r²SCAN+rVV10 predicts that tetrakis(dimethylamido)hafnium adsorbed on a full inhibitor layer of dichlorodimethylsilane (bound by SiMe2Cl2 + H* → SiC2H6Cl* + HCl; 2.6 per nm²) on amorphous Si3N4 with 4.3 NH2 and 4.3 NH per nm² (1.16 nm² cell) (remark: not checked against measurements; one patch of a glass that a learned potential made; the slab has a lower form) has a molecular adsorption energy (negative if bound) of -0.77 eV. r²SCAN-D4//ωB97X-D3(BJ) predicts that the gas-phase ion-pair formation e⁻ + GeEtCl3 → GeCl3⁻ + C2H5⁺ + e⁻ (remark: not checked against measurements) has a thermochemical threshold energy at 0 K of 7.50 eV. r²SCAN predicts that Na on Ga's site in zinc-blende GaAs (space group F-43m) (charge -2) has a distance from Na to As (the 4 nearest As) of 2.61 Å and a stretching force constant between Na and As (the 4 nearest As) of 4.4 eV/Å². TASK gives a defect complex of an O vacancy and 2 N substituted for 2 adjoining O in the vicinity of the a-SiO2–a-InGaZnO4 interface (structural model 2) (2.3 Å deep in a-InGaZnO4, measured from interface 1) (remark: one site in one model; one charge is only metastable; the glass itself may hold the carrier; a nearby site is lower; a lower state of another sort isn't counted; includes a wider rearrangement of the stack; an unsure charge correction; its depth differs with its charge; the same calculation in HSE06 missed its lab check) a transition level above valence band of amorphous InGaZnO4 (+4/+3) of 3.00 eV. PBEsol on rescaled r²SCAN geometries gives a self-supporting film (orientation (0001), thickness 0.22 nm) of Os (space group No. 194) (1 monolayer) (remark: not checked against measurements; the relaxation wasn't fully converged) an excess energy over the bulk crystal (0 K) of 3.192 eV/atom and an excess energy per nominal surface area (0 K) of 3.96 J/m². r²SCAN ΔSCF on r²SCAN+rVV10 geometries predicts that a C atom (bonded to 3 H and C; C-C 1.51 Å) of intact adsorbed AlMe2(OiPr) on bare, unpassivated amorphous InGaZnO4 (θ = 0.86 nm⁻²) (remark: its lab check passed, but had no case like this; one small patch, and a learned potential made the glass) has a core-level C 1s binding energy (from the vacuum level of the adsorbate-free surface, calibrated to one measured line) of 290.45 eV. r²SCAN on r²SCAN+rVV10 geometries gives the reaction Si-H + HF → Si-F + H2 of one molecule with one Si-H bond in a-SiC:H with 42 at.% H (modeled as Si40C44H60) (one site selected as typical, initial bond length 1.49 Å, attacked Si linked to 2 H and 2 C, leaving-group H to 1 Si) (remark: not checked against measurements; the glass is a bond-switching model) an energy of the molecule beside the bond before it reacts (relative to the free gas and the empty glass) of -0.27 eV. LDA predicts that Ba-doped polar orthorhombic Hf0.5Zr0.5O2 (Pca2₁) with Ba on 3.12% of cation sites and charge-compensating vacancies on 1.56% of O sites (single-domain (001) epitaxial film at -2% in-plane biaxial strain, single Zr16Hf15BaO63 SQS, 1 ∥ long axis, 3 ∥ polarization defined relative to the fluorite phase) (remark: not checked against measurements) has an elastic constant C44 of 91 GPa, an elastic constant C55 of 98 GPa and an elastic constant C66 of 137 GPa. detailed balance with unit sticking on r²SCAN+rVV10//rev-vdW-DF2 predicts that adsorbed RhI3 on Al/Rh-terminated RhAl(110) (remark: the same calculation in rev-vdW-DF2 missed its lab check on binding energies; some starts fell apart, so it may be short-lived) has a log10 of the desorption rate constant in s⁻¹ (200 °C) of -52.7, a log10 of the desorption rate constant in s⁻¹ (300 °C) of -40.4 and a log10 of the desorption rate constant in s⁻¹ (400 °C) of -31.8. r²SCAN+rVV10 predicts that pseudomorphic Zn on clean ZrN(100) (film thickness 1 ML) has a work function of 4.40 eV, a shortest distance from the first layer to substrate N of 2.24 Å, a Bader charge per atom of the first layer of -0.14 e and a magnitude of the top layer's Hirshfeld spin moment per atom of 0.00 μB. HSE06 on r²SCAN geometries predicts that an O atom (bonded to 4 Ga; to 3 Ga without the defect; 3.51 Å from the defect) at interstitial H (charge -1; as H on metal; nearest metals Ga at 1.6 Å, Ga at 2.3 Å, Ga at 2.6 Å, Ga at 2.7 Å and Ga at 3.1 Å) in amorphous Ga2O3 (remark: such values missed their lab check; a learned potential made the glass; usually not the lowest form at this charge; includes a lasting rearrangement of the glass; the sign means little, as η is near 1) has a quadrupole coupling C_Q of ¹⁷O of -3.30 MHz. r²SCAN + Boltzmann transport gives Ti adatom on CsCl-type RuAl(110), one per surface cell (simulation cell covering 101 Å² of surface) (remark: this method missed its lab check on pure metals) a diffuseness 1 - p of electron scattering (share of drift momentum lost, 0 if specular) of 0.600, an added resistivity times thickness per surface of a thick film (averaged over current directions) of 6.54 μΩ cm nm, an added resistivity times thickness per surface of a thick film (current along [001]) of 2.30 μΩ cm nm, an added resistivity times thickness per surface of a thick film (current along [1-10]) of 10.78 μΩ cm nm, a diffuse-scattering cross-section per defect of 19.0 Å² and a rise in resistivity times thickness over the clean surface's, scaled to one defect per nm² of 2.07 μΩ cm nm. HISS gives the nitrogen-on-oxygen substitutional defect in In2O3 (amorphous) (O site, originally CN = 4 with r(O–In) = 2.12, 2.13, 2.26, 2.36 Å) (remark: a learned potential made the glass; not checked against measurements, and a related check on crystals missed; one site in one model) a reaction energy of filling the O vacancy (negative if favourable) (from ½N2, charge 0 when empty and -1 when filled, Fermi level at the conduction band minimum) of 0.25 eV and a reaction energy of filling the O vacancy (negative if favourable) (from ½N2, charge +2 when empty and -1 when filled, Fermi level at the conduction band minimum) of 0.04 eV. B3LYP-D4/C-PCM with no outer waters predicts that [VF6]³⁻ in aqueous solution (S = 1 state in an octahedral environment) has a zero-point energy of 25.1 kJ/mol, a harmonic wavenumber of the symmetric stretch of the bonds to V of 463 cm-1 and a coordination number of V of 6. PBE0-D3(BJ)//ωB97X-D3(BJ) predicts that the gas-phase dissociative ionization e⁻ + c-C3F6O → C3F5O (SMILES FC(F)(F)[C]1OC1(F)F) + F⁺ + 2 e⁻ (parent molecule: hexafluoropropylene oxide) has a thermochemical threshold energy at 0 K of 22.35 eV. r²SCAN ΔSCF on r²SCAN+rVV10 geometries predicts that an Al atom (bonded to 3 C, and to O of the surface) of intact adsorbed AlEt3 on (0001) surface of α-quartz (SiO2) with 9.7 geminal silanol groups per nm² (θ = 0.70 nm⁻²) (remark: its lab check passed, but had no case like this; its calibration, in a metal, may not carry over) has a core-level Al 2p3/2 binding energy (from the vacuum level of the adsorbate-free surface, calibrated to one measured line) of 77.67 eV.